Calculated properties

formula & symmetry & case & method & remark & result \\
\hline
amorphous InGaZnO$_{4}$ generated with a cooling rate of 270 K/ps & - & O atom (neighbours Ga at 1.83 Å (which has 4 O), Zn at 1.96 Å (4 O), In at 2.13 Å (6 O)), defect-free quenched configuration #1 & r2SCAN ΔSCF & not checked against measurements; a learned potential made the glass & ΔBE(O 1s) relative to the O mean in the defect-free film -0.04 eV \\
orthorhombic Hf0.5Zr0.5O2(100) on amorphous Al2O3 & - & O atom (bonded to 3 Al at 1.76 to 1.85 Å; 4.7 Å into the amorphous Al2O3 from the interface) in a stack & HSE06 ΔSCF & atoms' shifts narrowly missed their lab check; one small model of the interface; the alloy is an ordered stand-in; includes this model's interface dipole & O 1s core-level shift (CLS) from the average BE inside the orthorhombic Hf$_{0.5}$Zr$_{0.5}$O$_{2}$ layer 1.43 eV \\
monoclinic HfO2 & P21/c & Zr on Hf's site, charge 0, atom: O with 2 Hf at 2.04 to 2.13 Å and 1 Zr at 2.06 Å, 2.1 Å from the defect & r2SCAN ΔSCF & such values missed their lab check & O 1s core-level shift relative to the same site in the perfect crystal -0.01 eV; ΔE$_{B}$(O 1s) relative to the perfect-crystal O site average -0.25 eV; O 1s initial-state CLS vs. the equivalent site in defect-free bulk 0.04 eV; final-state contribution to the O 1s core-level shift relative to the same site in the perfect crystal -0.05 eV \\
bare Mo(110) surface & - & O atom (in MoO2; bonded to Mo, and to 2 Mo of the surface) of the adsorbed product of the step MoO2Cl* → MoO2* + Cl* (earlier: MoO2Cl2 dissociates at its bond to Cl), θ = 0.89 nm⁻² & PBEsol ΔSCF on r2SCAN+rVV10 geometries & not checked against measurements; the product may have lower forms & O 1s binding energy shift relative to O bonded to Mo in gas-phase MoO$_{2}$Cl$_{2}$ (work function of the adsorbate-free surface added) -3.22 eV \\